r2SCAN with spin–orbit coupling predicts that Ce1 K2 Mn1 O4 (No. 10) has an orbital moments (spins along [1 0 −0.22], Mn) of 0.001 μB and an orbital moments (spins along b, Mn) of 0.003 μB.

r2SCAN with spin–orbit coupling predicts that B1 Fe1 N1 Y1 (No. 129) has an orbital moments (spins along c, Y) of 0.000 μB, an orbital moments (spins along a, Y) of -0.004 μB and an orbital moments (spins along a, Fe) of 0.035 μB.

r2SCAN with spin–orbit coupling predicts that Cr1 Ge1 Li1 S3 (No. 11) has an orbital moments (spins along b, Cr) of -0.016 μB and an orbital moments (spins along [1 0 0.16], Cr) of -0.016 μB.

r2SCAN with spin–orbit coupling predicts that Mn1 Rb2 S4 Sn1 (No. 82) has an orbital moments (spins along c, Mn) of 0.006 μB and an orbital moments (spins along a, Mn) of 0.004 μB.

r2SCAN with spin–orbit coupling gives Co2 Ir9 Rh1 (No. 123) an orbital moments (spins along a, Co) of 0.068 μB and an orbital moments (spins along c, Co) of 0.059 μB.

r2SCAN with spin–orbit coupling gives Cr3FeP4 (Pm) an orbital moments (spins along [0.54 0 1], Fe) of -0.001 μB.

r2SCAN with spin–orbit coupling gives Ni2 Rh1 S4 (No. 74) an orbital moments (spins along b, Rh) of 0.003 μB and an orbital moments (spins along a, Rh) of 0.003 μB.

r2SCAN with spin–orbit coupling predicts that K2TcI2Cl4 (C2/m) has an orbital moments (spins along b, Tc) of 0.047 μB, an orbital moments (spins along b, Cl) of 0.003 μB, an orbital moments (spins along [−0.23 0 1], Tc) of 0.050 μB and an orbital moments (spins along [−0.23 0 1], Cl) of 0.002 μB.

r2SCAN with spin–orbit coupling gives Fe1 Hf2 Zr6 (No. 189) an orbital moments (spins along c, Fe) of 0.019 μB and an orbital moments (spins along a, Fe) of 0.019 μB.

r2SCAN with spin–orbit coupling predicts that Fe2 Ge1 Pd6 (No. 69) has an orbital moments (spins along b, Fe) of 0.058 μB and an orbital moments (spins along a, Fe) of 0.038 μB.

r2SCAN with spin–orbit coupling gives Fe8 Hf1 Mg3 (No. 160) an orbital moments (spins along c, Hf) of -0.053 μB and an orbital moments (spins along a, Hf) of -0.057 μB.

r2SCAN with spin–orbit coupling gives Ca3 Ni6 Pd1 Pt2 (No. 166) an orbital moments (spins along a, Ni) of 0.032 μB and an orbital moments (spins along a, Pt) of 0.059 μB.

r2SCAN with spin–orbit coupling gives Co2 La1 Zn1 (No. 160) an orbital moments (spins along c, La) of -0.003 μB, an orbital moments (spins along c, Zn) of -0.003 μB, an orbital moments (spins along a, La) of -0.014 μB and an orbital moments (spins along a, Zn) of 0.000 μB.

r2SCAN with spin–orbit coupling gives Co1 Fe1 Zn1 (No. 107) an orbital moments (spins along c, Fe) of 0.059 μB and an orbital moments (spins along a, Fe) of 0.068 μB.

r2SCAN with spin–orbit coupling predicts that Cs1 F6 Fe1 Sr1 (No. 74) has an orbital moments (spins along b, Fe) of 0.011 μB and an orbital moments (spins along c, Fe) of 0.011 μB.

r2SCAN with spin–orbit coupling predicts that lithium iron(III) pyrophosphate (No. 4) has an orbital moments (spins along [1 0 0.20], Fe) of 0.013 μB and an orbital moments (spins along b, Fe) of 0.014 μB.

r2SCAN with spin–orbit coupling gives Fe1 Mn1 Ni4 (No. 12) an orbital moments (spins along [1 0 0.27], Mn) of 0.016 μB, an orbital moments (spins along [1 0 0.27], Fe) of 0.054 μB, an orbital moments (spins along [0.10 0 1], Mn) of 0.014 μB and an orbital moments (spins along [0.10 0 1], Fe) of 0.045 μB.

r2SCAN with spin–orbit coupling gives Fe1 Hf5 Ru4 (No. 123) an orbital moments (spins along [110], Fe) of 0.014 μB.

r2SCAN with spin–orbit coupling predicts that Na2FeO3 (P-1) has an orbital moments (spins along [1 −0.79 −0.60], Fe) of 0.002 μB and an orbital moments (spins along [0.16 −0.93 1], Fe) of 0.017 μB.

r2SCAN with spin–orbit coupling predicts that Fe4 Ta1 Zr5 (No. 123) has an orbital moments (spins along c, Ta) of -0.028 μB and an orbital moments (spins along a, Ta) of -0.008 μB.

r2SCAN with spin–orbit coupling gives Mn1 S4 Sc2 (No. 227) an orbital moments (spins along [011], Mn) of 0.004 μB and an orbital moments (spins along a, Mn) of 0.004 μB.

r2SCAN with spin–orbit coupling predicts that Al2 B1 Ca1 Fe2 (No. 123) has an orbital moments (spins along c, Fe) of 0.031 μB and an orbital moments (spins along [1 −1 0], Fe) of 0.046 μB.

r2SCAN with spin–orbit coupling predicts that chromium niobate (No. 12) has an orbital moments (spins along [201], Cr) of -0.026 μB.

r2SCAN with spin–orbit coupling predicts that Ba3 Bi1 Fe2 O8 (No. 164) has an orbital moments (spins along c, Fe) of 0.015 μB and an orbital moments (spins along a, Fe) of 0.015 μB.

r2SCAN with spin–orbit coupling gives RbAgMnSe2 (Cmme) an orbital moments (spins along c, Mn) of 0.022 μB and an orbital moments (spins along b, Mn) of 0.015 μB.

r2SCAN with spin–orbit coupling predicts that Cr1 S4 Sb1 (No. 12) has an orbital moments (spins along b, Cr) of -0.018 μB and an orbital moments (spins along [0.15 0 1], Cr) of -0.019 μB.

r2SCAN with spin–orbit coupling gives Cr3 In1 Te3 (No. 176) an orbital moments (spins along c, Cr) of 0.018 μB, an orbital moments (spins along c, Te) of 0.012 μB and an orbital moments (spins along a, Cr) of 0.018 μB.

r2SCAN with spin–orbit coupling predicts that Fe1 Rh4 Ti1 Zn2 (No. 123) has an orbital moments (spins along c, Fe) of 0.058 μB, an orbital moments (spins along c, Rh) of 0.020 μB, an orbital moments (spins along a, Fe) of 0.061 μB and an orbital moments (spins along a, Rh) of 0.018 μB.

r2SCAN with spin–orbit coupling gives Sr2MnTiO6 (P4/mmm) an orbital moments (spins along c, Mn) of -0.014 μB and an orbital moments (spins along a, Mn) of -0.015 μB.

r2SCAN with spin–orbit coupling predicts that Fe3 Ge1 Zn1 (No. 166) has an orbital moments (spins along c, Fe) of 0.050 μB, an orbital moments (spins along c, Zn) of -0.003 μB, an orbital moments (spins along a, Fe) of 0.059 μB and an orbital moments (spins along a, Zn) of -0.002 μB.

r2SCAN with spin–orbit coupling predicts that CrZn2Ga (P4/mmm) has an orbital moments (spins along a, Cr) of -0.018 μB and an orbital moments (spins along b, Cr) of -0.016 μB.

r2SCAN with spin–orbit coupling predicts that C1 Cr1 Ga1 Nb1 (No. 164) has an orbital moments (spins along c, Cr) of -0.012 μB.